Computed values

| compound | space group | method | V/N [Å3/atom] |
|---|---|---|---|
| orthorhombic intermetallic Zr2Ag4Zn3 | #69 | r2SCAN | 16.9 |